Crystal	Method	Remark	Reaction energy at infinite separation of the adsorbed species [eV]
the reaction CH3C(CH3)NC* → CH3C(CH2)NC* + H* on Ni/Si-terminated NiSi(111)	r²SCAN+rVV10//rev-vdW-DF2	not checked against measurements; the surface itself rearranges	-0.48